DFT results

Mo2N3Zr in P-3m1, (0001) in-plane biaxial strain of +1% by PBE → volume 10.9 Å³ per atom
GeSi2N4 in Pm, +2.4% biaxial strain in the (100) plane by PBE → longest distance from N to its first shell of neighbours 1.869 Å, strain normal to the (100) plane -1.800 %